Simulation summary

| formula | space group | case | functional | calculated Eg [eV] |
|---|---|---|---|---|
| tetragonal BaGaLiP2 | I-4m2 | under uniaxial strain of +1% in the [001] direction | HSE06@PBE | 1.2 |